Simulation summary

With PBE+D2, we obtain for WC-type MoN (space group No. 187) a density of states within about 0.2 eV of the Fermi level of 0.535 states/eV per atom, a mean Fermi velocity of 6.366 10⁵ m/s and an energy relative to the P63mc structure of 110.0 meV/atom.

Calculations on molybdenum rhenium telluride (MoReTe4) (space group No. 187) with vdW-DF-C09 yield a density of states within about 0.2 eV of the Fermi level of 0.593 states/eV per atom.

Calculations on zirconium tantalum titanium silicide (ZrTaTi2Si4) (space group No. 47) (P = 8 GPa) with DFT-PBEsol yield a density of states within about 0.2 eV of the Fermi level of 0.497 states/eV per atom.

With DFT-PBE, we obtain for LaGa2 intermetallic (space group No. 191) a density of states within about 0.2 eV of the Fermi level of 0.538 states/eV per atom and a mean Fermi velocity of 4.696 10⁵ m/s.

With SCAN, we obtain for CdAg2Ge (space group Fm-3m) a density of states within about 0.2 eV of the Fermi level of 0.313 states/eV per atom and a mean Fermi velocity of 9.336 10⁵ m/s.

With DFT (LDA), we obtain for Zr5C2N3 (space group R-3m) (+2.4% biaxial strain in the (0001) plane) a density of states within about 0.2 eV of the Fermi level of 0.251 states/eV per atom.

With PBE+D4, we obtain for AgZn3 intermetallic (space group No. 187) (biaxially strained by +3.6% in the (0001) plane) (remark: doubtful) a density of states within about 0.2 eV of the Fermi level of 0.249 states/eV per atom, a mean Fermi velocity of 10.67 10⁵ m/s and an energy relative to the unstrained cell of 17.44 meV/atom.

Calculations on TiPt2SeTe5 (space group P3m1) (on the lattice of HfPt2SeTe5) with DFT (LDA) yield a density of states within about 0.2 eV of the Fermi level of 0.504 states/eV per atom and a largest spin moment on one atom of 0.004 μB.

Calculations on tin rhenium sulfide (SnReS4) (space group No. 10) (P = 2 GPa) with rev-vdW-DF2 (remark: doubtful: the average over energy may be far from the value at the Fermi level itself, and can even change the other way) yield a density of states within about 0.2 eV of the Fermi level of 0.605 states/eV per atom.

Calculations on indium tantalum selenide (InTaSe4) (space group No. 187) (P = 0.5 GPa) with DFT (LDA) yield a density of states within about 0.2 eV of the Fermi level of 0.789 states/eV per atom.

With DFT-PBEsol, we obtain for molybdenum cobalt nickel silicide (MoCoNiSi3) (space group No. 160) (+1.6% (0001) biaxial strain, out-of-plane dimension fixed) a density of states within about 0.2 eV of the Fermi level of 0.729 states/eV per atom, an energy relative to the unstrained cell of 8.951 meV/atom and a mean in-plane stress, positive in tension of 6.347 GPa.

Calculations on FeCoPdNi intermetallic (space group No. 47) with DFT (LDA) yield a density of states within about 0.2 eV of the Fermi level of 0.779 states/eV per atom, a mean Fermi velocity of 3.332 10⁵ m/s, a spin polarisation near the Fermi level of -58.51 % and a largest spin moment on one atom of 2.772 μB.